DFT results

At the r2SCAN+rVV10 level, the reaction B-O + H2O → B-OH + H-O of one molecule with one B-O bond in borophosphosilicate glass with a 3:2:14 molar ratio of boron to phosphorus to silicon (model composition Si$_{28}$B$_6$P$_4$O$_{75}$) (at one 1.36 Å bond picked for a low transition state, with the attacked B bonded to 3 O, and the leaving O to 1 B and 1 Si at an angle of 160° to the bond, before the molecule comes) (remark: the glass is a bond-switching model) shows a Bader effective charge of the B being attacked of 2.44 e and an AIM charge on the departing oxygen atom of -1.64 e. According to r2SCAN+rVV10, the reaction B-C + H2O → B-OH + H-C of one molecule with one B-C bond in amorphous Si$_{28}$B$_{24}$N$_{54}$C$_8$H$_{10}$ cell representing SiBCN with 8 at.% H (at one 1.42 Å bond picked for a low transition state, with the attacked B bonded to 1 N and 1 C, and the leaving C to 1 B and 2 Si at angles of 117° and 125° to the bond, in the product) (remark: the glass is a bond-switching model; the molecule splits at another bond first; the attacked bond doesn't fully break) has a Bader effective charge of the B being attacked of 2.23 e, an AIM charge on the departing carbon atom of -2.07 e, a Bader effective charge of the O atom originating from the molecule of -1.44 e and a net atomic charge of the transferred H from Bader analysis of 0.07 e. According to r2SCAN+rVV10, the reaction B-O + NH3 → B-NH2 + H-O of one molecule with one B-O bond in borosilicate glass with four B to 15 Si (modelled as Si30B8O72) (at one 1.37 Å bond picked for a low product, with the attacked B bonded to 3 O, and the leaving O to 2 B at an angle of 130° to the bond, with the molecule beside it, before it reacts) (remark: the glass is a bond-switching model) has a Bader effective charge of the B being attacked of 2.44 e, an AIM charge on the departing oxygen atom of -1.63 e, a Bader effective charge of the N atom originating from the molecule of -1.33 e and a net atomic charge of the transferred H from Bader analysis of 0.46 e.